Simulation summary

antipolar orthorhombic (Pbca) ZrO2 doped with 12.5 cat.% Ga, charge-compensated by oxygen vacancies on 3.12% of the O sites, clamped to the polar phase's (001) plane at +2% biaxial strain, in its own lowest orientation, one quasi-random Zr28Ga4O62 cell
functional: DFT (LDA)
remark: not checked against measurements
energy difference ΔE w.r.t. the monoclinic (m) film: 66.1 meV per formula unit

gas-phase dissociation TiPh(OMe)3 → Ti(OMe)3 + Ph
functional: B2GP-PLYP-D3(BJ)//ωB97X-D3(BJ)
remark: not checked against measurements
bond strength (BDE, 0 K): 3.06 eV

monoclinic hafnia (space group P21/c), F_O-Y_Hf complex, in its lowest form at each charge
functional: DD-r2SCAN
remark: the supercell may bias an open shell's anisotropy; not checked against measurements
lowest of the three principal elastic dipole components, charge +1, Fermi level pinned to the VBM (positive = lattice dilation): 5.9 eV
elastic dipole tensor, middle principal component, q = +1, EF at VBM, positive if the defect expands the lattice: 10.0 eV
most positive principal value of the elastic dipole tensor for charge state +1, Fermi level pinned at the VBM (positive for an expansive defect): 11.7 eV

otherwise H-covered Si(110), band of the Si-H stretch of SiH bonded to three Si (4 modes per cell) beside the reacting site before the step GeCl4(g) → GeCl3* + Cl* (at two bonded surface atoms (bare Si and bare Si)), 1.3 nm² cell
functional: DFT (PBEsol)
intensity-weighted centroid of the harmonic frequencies: 2077 cm⁻¹

a-Ga2O3, O atom (bonded to 3 Ga; 2.52 Å from the defect) at an O vacancy (charge 0; the missing O was bonded to 3 Ga; nearest metals Ga at 1.6 Å, Ga at 1.8 Å, Ga at 2.1 Å, Ga at 3.1 Å and Ga at 3.3 Å)
functional: DFT (r2SCAN)
remark: not checked against measurements; a learned potential made the glass; with the core hole its sign may differ
initial-state O 1s core-level shift (CLS) from the mean O binding energy in the defect-free film: 0.67 eV
initial-state contribution to the O 1s binding energy shift, referenced to the same atom with no defect present: 0.52 eV

amorphous gallium zinc oxide with an atomic Ga:Zn ratio of 1:1, Ga atom (bonded to 4 O; 3.70 Å from the defect) at interstitial H (charge -1; as H on metal; nearest metals Zn at 1.6 Å, Zn at 1.7 Å, Ga at 3.2 Å, Ga at 3.2 Å and Ga at 3.5 Å)
functional: HSE06 on r2SCAN geometries
remark: such values missed their lab check; a learned potential made the glass; usually not the lowest form at this charge; includes a lasting rearrangement of the glass
⁷¹Ga quadrupolar coupling constant C_Q: 5.9 MHz

gas-phase ligand-exchange reaction TaHF4 + SiH4 → TaH2F3 + SiH3F
functional: transition-state theory with Eckart tunneling on PBE0-D3(BJ)//ωB97X-D3(BJ)
remark: not checked against measurements
log10 k_HPL at 100 °C (k in cm³/molecule/s): -24.8
log10 k_HPL at 200 °C (k in cm³/molecule/s): -22.4
log10 k_HPL at 300 °C (k in cm³/molecule/s): -20.8
log10 k_HPL at 400 °C (k in cm³/molecule/s): -19.6

bare zinc-blende ZnS(110), N atom (bonded to 2 C and Si, and to Zn of the surface) of intact adsorbed SiMe3(NMe2), coverage 0.82 per nm²
functional: r2SCAN on r2SCAN+rVV10 geometries
ground-state Bader charge of N: -1.45 e
Bader atomic charge q(N) in the core-hole final state, hole charge counted: -1.30 e
number of electrons gained by the adsorbate on core-hole formation from Bader analysis, which overestimates the charge transfer: 0.19

Si2H6 adsorbed on Si-terminated IrSi(011) (axes b < a < c) precovered with 4.4 PF3 per nm², 1.57 nm² cell
functional: rev-vdW-DF2
remark: this method missed its lab check on clean surfaces; an adsorbed state may be short-lived; it may split as it lands; it binds differently on the clean surface
shift in adsorption energy vs. the clean surface (positive if weaker): 0.12 eV

thermal ALD of platinum on a Pt(111) surface from Pt(CH3)2(cod) (cod = 1,5-cyclooctadiene) followed by O3 and then H2, doses: 10 Pa for 2 s then 100 Pa for 10 s then 100 Pa for 10 s, with 5 s purges, cod: 1,5-cyclooctadiene
functional: a mean-field microkinetic model on r2SCAN+rVV10//rev-vdW-DF2 (worse than guessing on published processes)
remark: this model missed its lab check; the precursor already loosens a ligand as it lands; the model has no sink for the precursor's carbon, so any that stays limits growth; no growth of Pt; that may be false, as this functional puts deposition too far uphill
net Pt GPC at 100 °C: 0.00 atoms/nm²

bare β-Si3N4 (10-10) surface, C atom (in C2H5; bonded to 3 H and C) of reacted ZnEt2 (split into C2H5Zn (on N) and C2H5 (on Si)), coverage 0.76 per nm²
functional: r2SCAN+rVV10
remark: other products may be lower
minimum C–H bond length: 1.09 Å
longest C–H bond length: 1.10 Å
d(C–C): 1.53 Å
perpendicular height above the outermost heavy atom of the adsorbate-free substrate: 2.8 Å

amorphous gallium zinc oxide with an atomic Ga:Zn ratio of 5:1, O atom (neighbours Ga at 1.81 Å (which has 4 O), Ga at 1.88 Å (4 O), Ga at 1.88 Å (5 O)), defect-free, quenched sample 5
functional: LAK ΔSCF on r2SCAN geometries
remark: not checked against measurements; a learned potential made the glass
O 1s core-level binding energy shift relative to the O average in the defect-free film: 0.16 eV

the aqueous cleavage of the Si-C bond of Si(OH)3-CH2Si(OH)3 (a cluster model of SiC or SiCO) by HF2⁻, 3 further explicit waters, etchant at 1 mol/L, associative path
functional: ωB97M-V/C-PCM//B3LYP-D4
remark: this method missed its lab check; the change with temperature is unreliable
lg(k/s⁻¹) per bond from Eyring theory at 80 °C and c(etchant) = 1 mol/L: -9.7

theta-aluminum oxide (space group C2/m), Pt_i diffusion, path: the lowest for long-range travel along one line, charge +2
functional: DFT (r2SCAN)
remark: a rival form or path lies close; not checked against measurements
minimum eigenvalue of ΔPij = Pij(saddle) − ⟨Pij(ground state)⟩, averaged over orientations, P being the elastic dipole tensor (positive for expansion): -20.7 eV
ΔP2 (ΔP1 ≤ ΔP2 ≤ ΔP3), principal values of the saddle-point elastic dipole minus the orientation-averaged ground-state dipole, positive = expansive: -6.1 eV
largest principal value of the saddle-point elastic dipole tensor relative to the orientationally averaged ground-state dipole tensor (positive for lattice expansion): 14.2 eV

zirconium disilicide (space group Cmcm), C_i center, under 1 bar each of CH4 and H2, if no compound forms
functional: PBEsol on rescaled r2SCAN geometries
remark: not checked against measurements
log₁₀ solubility of C (C/host atomic ratio) at 100 °C: -45.5
log₁₀ solubility of C (C/host atomic ratio) at 400 °C: -23.1
log₁₀ solubility of C (C/host atomic ratio) at 800 °C: -12.4

amorphous In-Ga-Zn oxide (In:Ga:Zn = 2:3:1), H atom (neighbours Ga at 1.64 Å (which has 3 O), In at 2.11 Å (5 O); nearest O at 2.74 and 2.84 Å) at an O vacancy holding two H (charge +2; as one H on metal and a hydroxyl; the missing O was bonded to 1 In and 2 Ga; nearest metals Ga at 1.9 Å, In at 2.1 Å, Ga at 2.5 Å, In at 3.1 Å and Ga at 3.5 Å)
functional: DFT (r2SCAN)
remark: such values missed their lab check, which had only other elements; a learned potential made the glass
²H quadrupolar coupling constant (C_Q): 0.070 MHz
electric-field-gradient (EFG) asymmetry η: 0.11

HfZrO4 (space group Pc), vacancy of O next to interstitial H, on the O site with 1 Hf + 2 Zr neighbours at a mean 2.11 Å, net spin 0 μB at charge -1 and 1 μB at charge -2, in a metastable form at charge -1
functional: DD-r2SCAN
remark: a lower electronic state was found; such values missed their lab check
vertical defect-to-conduction-band transition energy, initial charge -2: 1.94 eV

amorphous indium zinc oxide with an atomic In:Zn ratio of 1:3, O atom (bonded to 1 In and 3 Zn; 2.75 Å from the defect) at an O vacancy holding two H (charge +2; as one H on metal and a hydroxyl; the missing O was bonded to 3 In and 1 Zn; nearest metals Zn at 1.7 Å, In at 2.0 Å, In at 2.6 Å, In at 3.0 Å and In at 3.6 Å)
functional: HSE06 on r2SCAN geometries
remark: such values missed their lab check; a learned potential made the glass
electric quadrupole coupling constant C_Q of the O-17 nucleus: 3.56 MHz

amorphous In-Ga oxide (In:Ga = 2:1), O atom (bonded to 2 In and 1 Ga; 3.77 Å from the defect) at interstitial H (charge -1; as a hydroxyl; nearest metals Ga at 2.5 Å, In at 2.5 Å, In at 2.9 Å, In at 2.9 Å and Ga at 2.9 Å)
functional: HSE06 on r2SCAN geometries
remark: such values missed their lab check; a learned potential made the glass; metals trap two of the electrons, and in HSE06 such forms are almost never as stable as charge +1; includes a lasting rearrangement of the glass
electric quadrupole coupling constant C_Q of the O-17 nucleus: 5.22 MHz

prereaction complex for the ligand exchange Nb(CH3)F4(g) + Al(CH3)3(g) → Nb(CH3)2F3(g) + Al(CH3)2F(g), singlet
functional: ωB97M-V//ωB97X-D3(BJ)
remark: not checked against measurements
enthalpy minus the summed enthalpies of the isolated reactants, all at 298 K: -45.0 kJ/mol

ordered In0.25Al0.75P (space group P-43m), Ru_In center, an ordered alloy
functional: hybrid DFT (HSE06)
remark: less sure for a partly filled d or f shell; the host's gap may be too narrow
(1+/0) CTL above the VBM: 1.08 eV
donor ionization energy (1+/0): 1.33 eV
acceptor ionization energy (0/1-): 1.70 eV
(0/1-) CTL below the CBM: 0.70 eV

single Rh-for-Ni substitution (site depth 4.4 Å) in Ni-terminated δ-Ni2Si(100), axes b < a < c
functional: r2SCAN+rVV10 on rescaled rev-vdW-DF2 geometries
remark: the same calculation in rev-vdW-DF2 missed its lab check on pure metals; the clean slab may be magnetic
substitution energy ΔE_sub (Rh source: solid Rh, Ni sink: bulk ferromagnetic Ni): -0.30 eV

gas-phase dissociative electron attachment e⁻ + SbMe2(NiPr2) → SbMe(NiPr2) + CH3⁻
functional: PBE0-D3(BJ)//ωB97X-D3(BJ)
remark: not checked against measurements
thermochemical threshold at 0 K: 2.47 eV

Cu3Al (space group Pmmn), freestanding 1.16 nm thick membrane with (010) surface orientation, made, with the a axis shorter than b, 9 atomic layers, both faces Al/Cu-terminated
functional: RPBE on rescaled r2SCAN geometries
N(EF): 0.283 states/(eV atom)

zircon (ZrSiO4), Ni_i center
functional: r2SCAN with HSE06 band edges
remark: a lower state may be missing; less sure for a partly filled d or f shell; an unsure finite-size correction; the host's gap may be too narrow
(3+/2+) CTL above the VBM: 0.69 eV
(3+/2+) CTL below the CBM: 5.76 eV

SiH3SiH2 adsorbed on Ru(10-15) already carrying 8.9 O adatoms per square nanometre, 1.35 nm² cell
functional: rev-vdW-DF2
remark: the layer rearranges into a higher form than its reference, and a lower one may exist; an adsorbate has partly split; an adsorbed state may be short-lived; the search may have missed a lower arrangement of the layer
shortest interfacial Si–Ru bond, adsorbate Si to surface Ru: 2.34 Å
shortest interfacial H–Ru bond, adsorbate H to surface Ru: 1.70 Å
largest Si-H bond length inside the adsorbate: 1.76 Å
d_Si–Si of the adsorbed species: 2.78 Å

zinc-blende aluminum antimonide, K_i center
functional: r2SCAN+rVV10 with HSE06 band edges
remark: a lower state may be missing
highest thermodynamically stable charge state: 1 e
q_min (lowest stable charge state): 0.00 e

(11-20)-oriented 4H-SiC with its surface capped by H atoms, reaction Al(CH3)3(g) + H* → Al(CH3)2* + CH4(g) (exchange with a surface group; the two bonds swap partners) at a surface Si atom, 1.07 nm² cell
functional: HSE06-D3(BJ)//r2SCAN+rVV10 with a CCSD(T) cluster correction
remark: not checked against measurements
energy change on reactant adsorption (adsorbed minus separated): -0.72 eV
reaction energy with reactants and products at infinite separation: -0.28 eV
E(adsorbed products before desorption) − E(separated reactants): -0.46 eV
desorption energy of the gas-phase product: 0.19 eV

shorted metal-ferroelectric-metal structure of Pca2_1 Hf0.5Zr0.5O2(001) with W(110) as top and bottom electrodes, 8 cation planes thick, ordered alloy, bcc W strained to fit the film, abrupt single-domain model, polarization counted from cubic fluorite, with 1/2 F added for each outermost cation at its top interface, polarized toward the top interface
functional: PBEsol on r2SCAN+rVV10 geometries
remark: the same calculation in HSE06 missed its lab check
φBn at the interface where P points from the film into the electrode: 1.88 eV

a single Y adatom on bare NiSi(010), in the setting Pnma, whose b is the shortest axis
functional: r2SCAN+rVV10
remark: this method missed its lab check on barriers; the adatom is metastable, as it's lower once it enters or rearranges the surface; it may sink or react before it hops; the thin slab distorts; the surface is metastable, as it has a lower form
activation energy for adatom hopping along the easiest direction: 1.422 eV

amorphous 4:1:1 indium-gallium-zinc oxide, In atom (neighbours O at 2.14, 2.21, 2.21, 2.21, 2.28 and 2.29 Å; nearest metal Ga at 3.05 Å; 3.4 Å from the defect) at interstitial H (charge +1; as a hydroxyl; nearest metals Zn at 2.3 Å, Ga at 2.5 Å, In at 2.6 Å, In at 3.4 Å and In at 3.4 Å)
functional: LAK on r2SCAN geometries
remark: such values missed their lab check, which had only other elements; a learned potential made the glass; includes a lasting rearrangement of the glass
¹¹⁵In NQCC (C_Q): 199 MHz
electric-field-gradient (EFG) asymmetry η: 0.81

α-cristobalite SiO2(101) surface with 4.9 single silanol groups per nm², Ga atom (in C4H10GaO3; bonded to 2 C, and to O of the surface) of the adsorbed product of the step O-GaEt2* + O3 → O-GaEt(CH2CH2-OOOH)* (earlier: GaEt3 binds at O-H and loses Et as C2H6), coverage 0.61 per nm²
functional: PBEsol ΔSCF on r2SCAN+rVV10 geometries
remark: not checked against measurements; the product may have lower forms
Ga 2p3/2 BE shift relative to Ga with 3 C neighbors in free GaEt3 molecules: 0.04 eV